{"formula": "Hg₃ZrS₂Cl₆", "sg": "P2₁/c, no. 14", "xc": "r2SCAN and r2SCAN+rVV10", "highest polar LO phonon frequency [cm⁻¹]": 357}
{"formula": "RbFeCl₃·2H₂O", "sg": "Pcca, no. 54", "xc": "r2SCAN+U and HSE06", "highest polar LO phonon frequency [cm⁻¹]": 3545}
{"formula": "Ba₃LaInO₆", "sg": "R3̄c, no. 167", "xc": "DFT-r2SCAN", "highest polar LO phonon frequency [cm⁻¹]": 500}
{"formula": "Cs₃Ta(O₂)₄", "sg": "I4̄2m, no. 121", "xc": "DFT-r2SCAN", "highest polar LO phonon frequency [cm⁻¹]": 882}